formula & case & theory & remark & result \\
\hline
bare a-InGaZnO$_{4}$ & F atom (bonded to C; F-C 1.33 Å; one of 3 alike) of intact adsorbed hexafluoroacetylacetone (enol), surface coverage 0.86 nm⁻² & HSE06 ΔSCF on r2SCAN+rVV10 geometries & not checked against measurements; one small patch, and a learned potential made the glass; at best metastable, as a reacted form is lower; a bond of the surface opens & core-level F 1s binding-energy shift (relative to F bonded to C in gaseous Hhfac, F-C 1.35 Å) -0.25 eV \\
fluorinated bixbyite In$_{2}$O$_{3}$(111) slab with 3.4 bridge-site F atoms per nm² of surface & F atom (in F5Mo; bonded to Mo, and to In of the surface; F-Mo 1.95 Å, F-surface In 2.23 Å) of reacted MoF6 (split into F5MoO (with O from the slab, on In) and F (on In)), surface coverage 0.56 nm⁻² & r2SCAN ΔSCF on r2SCAN+rVV10 geometries & not checked against measurements; other products may be lower & F 1s core-electron binding energy shift (ΔCEBE) relative to F bound to Mo in an isolated MoF$_{6}$ molecule -1.84 eV; F 1s binding-energy shift excluding final-state relaxation, relative to F bound to Mo in gaseous MoF$_{6}$ -0.85 eV; final-state component ΔE$_{final}$ of the F 1s shift from F bonded to Mo in MoF$_{6}$ gas -0.99 eV \\
adsorbate-free Cu (111) facet & F atom (bonded to Sn, and to 2 Cu of the surface) of intact adsorbed SnF4, surface coverage 1.14 nm⁻² & r2SCAN ΔSCF on r2SCAN+rVV10 geometries & not checked against measurements; partly dissociated, with a bond stretched by over 18% & F 1s binding energy shift relative to F bonded to Sn in gas-phase SnF$_{4}$ (work function of the adsorbate-free surface added) -4.43 eV; F 1s BE shift, initial-state part (adsorbate-free surface WF added, reference: F bonded to Sn in gas-phase SnF$_{4}$) -0.99 eV; electronic relaxation part of the work-function-corrected fluorine 1s XPS shift vs. F attached to Sn in SnF$_{4}$ vapour (Φ of the adsorbate-free surface added) -3.44 eV \\
adsorbate-free Al (111) facet & F atom (bonded to Al of the surface; one of 2 alike) of reacted XeF2 (split into Xe (with no bond to the surface) and 2 × F (on Al)), surface coverage 0.91 nm⁻² & RPBE ΔSCF on r2SCAN+rVV10 geometries & not checked against measurements; other products may be lower & F 1s binding energy shift relative to F bonded to Xe in gas-phase XeF$_{2}$ (work function of the adsorbate-free surface added) -3.52 eV \\
amorphous HfO$_{2}$ surface at a coverage of 6.7 OH per nm² & F atom (bonded to Ta; one of 3 alike) of intact adsorbed TaF5, surface coverage 0.84 nm⁻² & HSE06 ΔSCF on r2SCAN+rVV10 geometries & not checked against measurements; one small patch, and a learned potential made the glass & F 1s chemical shift referenced to gas-phase TaF$_{5}$, mean of 5 F bonded to Ta -3.41 eV \\
clean monoclinic ZrO$_{2}$($\bar{1}$11) slab & F atom (bonded to C; one of 2 alike) of intact adsorbed CHF3, surface coverage 0.75 nm⁻² & r2SCAN ΔSCF on r2SCAN+rVV10 geometries & not checked against measurements & F 1s core-electron binding energy shift (ΔCEBE) relative to F bound to C in an isolated CHF$_{3}$ molecule -0.46 eV; F 1s binding-energy shift excluding final-state relaxation, relative to F bound to C in gaseous CHF$_{3}$ 0.72 eV; final-state component ΔE$_{final}$ of the F 1s shift from F bonded to C in CHF$_{3}$ gas -1.18 eV \\
bare w-ZnO(10$\bar{1}$0) & F atom (bonded to 2 Zn of the surface) of reacted NF3 (split into FN (on O) and 2 × F (on Zn)), surface coverage 0.75 nm⁻² & r2SCAN ΔSCF on r2SCAN+rVV10 geometries & not checked against measurements; other products may be lower & F 1s core-electron binding energy shift (ΔCEBE) relative to F bound to N in an isolated NF$_{3}$ molecule -5.84 eV; F 1s binding-energy shift excluding final-state relaxation, relative to F bound to N in gaseous NF$_{3}$ -3.81 eV; final-state component ΔE$_{final}$ of the F 1s shift from F bonded to N in NF$_{3}$ gas -2.03 eV \\
clean In$_{0.5}$Ga$_{0.5}$As(110) & F atom (bonded to Ga of the surface) of reacted XeF2 (split into Xe (with no bond to the surface), F (on Ga) and F (on As)), surface coverage 0.69 nm⁻² & PBEsol ΔSCF on r2SCAN+rVV10 geometries & not checked against measurements; the alloy is an ordered stand-in; other products may be lower & F 1s core-electron binding energy shift (ΔCEBE) relative to F bound to Xe in an isolated XeF$_{2}$ molecule -3.38 eV \\
adsorbate-free Co (0001) facet & F atom (in F2S; bonded to S; one of 2 alike) of reacted SF4 (split into F2S (on Co) and 2 × F (on Co)), surface coverage 1.19 nm⁻² & RPBE ΔSCF on r2SCAN+rVV10 geometries & not checked against measurements; other products may be lower & ΔE$_{B}$(F 1s) + Φ(adsorbate-free surface), relative to the average over 4 F bonded to S in gaseous SF$_{4}$ -4.55 eV \\
hydroxylated bixbyite Y2O3(111), with 3.1 bridging OH per nm² & F atom (in C2F3O2; bonded to C; one of 2 alike) of the adsorbed product of the step OH* + CF3COOH → O2CCF3* + H2O, coverage 0.52 per nm² & r2SCAN ΔSCF on r2SCAN+rVV10 geometries & not checked against measurements; the product may have lower forms & F 1s core-electron binding energy shift (ΔCEBE) relative to F bound to C in an isolated CF$_{3}$COOH molecule -1.34 eV; F 1s binding-energy shift excluding final-state relaxation, relative to F bound to C in gaseous CF$_{3}$COOH -0.28 eV; final-state component ΔE$_{final}$ of the F 1s shift from F bonded to C in CF$_{3}$COOH gas -1.06 eV \\
adsorbate-free Pd (111) facet & F atom (bonded to 3 Pd of the surface) of reacted NF3 (split into F2N (on Pd) and F (on Pd)), surface coverage 0.95 nm⁻² & r2SCAN ΔSCF on r2SCAN+rVV10 geometries & not checked against measurements; other products may be lower & F 1s binding energy shift relative to F bonded to N in gas-phase NF$_{3}$ (work function of the adsorbate-free surface added) -7.51 eV; F 1s BE shift, initial-state part (adsorbate-free surface WF added, reference: F bonded to N in gas-phase NF$_{3}$) -3.05 eV; electronic relaxation part of the work-function-corrected fluorine 1s XPS shift vs. F attached to N in NF$_{3}$ vapour (Φ of the adsorbate-free surface added) -4.46 eV \\
clean GaAs(110) & F atom (bonded to Ga of the surface) of reacted F2 (split into F (on As) and F (on Ga)), surface coverage 0.74 nm⁻² & r2SCAN ΔSCF on r2SCAN+rVV10 geometries & not checked against measurements; other products may be lower & BE(F 1s) − BE(F 1s, F bonded to F in F$_{2}$ gas) -8.60 eV; F 1s BE shift due to initial-state effects (reference: F attached to one F in an isolated F$_{2}$ molecule) -5.00 eV; final-state effect on the fluorine 1s core-level shift from fluorine bonded to another F atom in an isolated F$_{2}$ molecule -3.60 eV \\